Computed values

Mo (molybdenum) (space group Im-3m), under uniaxial tension along [211], all other stress components relaxed by DFT (r2SCAN) => true tensile stress at 1% strain 2.85 GPa, true tensile stress at 2.5% strain 6.94 GPa, true tensile stress at 5% strain 12.9 GPa, true tensile stress at 7.5% strain 17.6 GPa, true tensile stress at 10% strain 21.1 GPa, true tensile stress at 12.5% strain 23.5 GPa